Simulation summary

formula	system	theory	remark	intensity-weighted band center in the harmonic approximation [1/cm]
hydroxylated monoclinic ZrO2(-111) with terminal OH, bridging OH and H2O densities of 2.3, 2.3 and 2.3 nm⁻² respectively	band of the bend of OH bonded to Zr (3 modes per cell), lateral cell size 1.3 nm²	rev-vdW-DF2	such values missed their lab check in r2SCAN+rVV10	678